DFT results

LAK on r2SCAN geometries run on InGaZnO4 (amorphous, low density, 5.24 g/cm³), O atom (neighbours Zn at 1.90 Å (which has 4 O), In at 2.04 Å (4 O), In at 2.15 Å (5 O); 2.36 Å from the defect) at an O vacancy with one H 4.1 Å away (charge 0; as H on metal; the missing O was bonded to 2 In and 1 Zn; the metals nearest to the vacant site are In at 1.8 Å, In at 1.9 Å, Zn at 2.2 Å, Zn at 2.5 Å and In at 3.5 Å) (remark: a learned potential made the glass; this form is never the stable one in HSE06) finished: l = 0 component of the spin population in the atom's PAW augmentation sphere = 0.005 electrons, l = 1 projected spin population in the atom's PAW augmentation sphere = 0.083 electrons
HSE06 on r2SCAN geometries run on amorphous In-Zn-O with In:Zn = 1:2, Zn atom (bonded to 4 O at 1.92 to 2.05 Å) (the higher in coupling of 2 such), pristine, quenched model 5 (remark: such values missed their lab check; a learned potential made the glass) finished: ⁶⁷Zn quadrupolar coupling constant C_Q = 42.3 MHz
r2SCAN+rVV10 run on AlMe2(OiPr) adsorbed on hydroxylated monoclinic HfO2(001), with 7.6 bridging OH per nm², molecular adsorption, coverage 0.95 nm⁻² (remark: not checked against measurements; counts from the monomer, though the vapour can be largely dimers) finished: adsorption energy, defined as E(adsorbate/surface) − E(surface) − E(free adsorbate) = -2.84 eV
LC-ωPBE-D3(BJ)/SMD//B3LYP-D4 run on Si–O bond cleavage by H3PO4 in the low-k organosilicate cluster model Si(CH3)(OH)2-OSiH3 in aqueous solution, explicit solvation by 6 further H2O, 1 mol dm⁻³ etchant, by an associative mechanism (remark: this method missed its lab check) finished: Gibbs free energy of association of the separated reactants into the reactant complex at 25 °C = 12.7 kJ mol⁻¹, ΔG(separated reactants → TS1) for Si-O formation with 2 H transfers at 25 °C = 68.9 kJ mol⁻¹, ΔG of TS2 vs. separated reactants (Si–O cleavage, 25 °C) = 70.7 kJ mol⁻¹, free energy of the product complex with respect to the isolated reactants at 25 °C = 28.8 kJ mol⁻¹
r2SCAN run on Pd at the Σ11 (113)[1-10] symmetric tilt grain boundary of fcc Rh, Rh substitutional site, 2.3 Å off the boundary plane, 1 solute/0.84 nm² (remark: this method missed its lab check) finished: solute binding energy relative to a substitutional site in bulk Rh, negative if bound = -0.02 eV
HSE06 run on Ga vacancy near the interface of coherently strained Al0.25Ga0.75N on GaN(0001), 1.0 Å deep in Al0.25Ga0.75N, from interface 2 (N-polar (000-1) GaN against Al0.25Ga0.75N), 4-fold N coordinated (remark: one site in one model; the defect moves or rebonds away from this site; not converged with the cell's size; this method missed its lab check; includes rebonding) finished: ΔQ between the relaxed geometries of charge states +3 and 0 = 11.5 amu^½ Å
rev-vdW-DF2 run on gaseous CuBrC5F6N2, the monomer of Cu3(C5BrF6N2)3 (C5BrF6N2 has SMILES FC(F)(F)c1n[n-]c(C(F)(F)F)c1Br), corresponding to the crystal of space group P21/c with a primitive cell of 8 formula units, using an ordered model of the disorder finished: magnitude of the molecular dipole = 6.68 D
PBEsol on r2SCAN+rVV10 geometries run on substrate-free Hf0.5Zr0.5O2 film with a thickness of 8 cation layers, cut parallel to the (101) plane of the polar Pca21 crystal, adsorbed OH⁻/H⁺ pairs at 1 per 37 Å² (anion on the positive face, cation on the negative), alternately stacked Hf and Zr planes, polar direction parallel to c (remark: not checked against measurements; the bare film is only metastable) finished: E_ads per charge pair put on the faces of the bare film by taking up H2O (negative if favourable) = -2.941 eV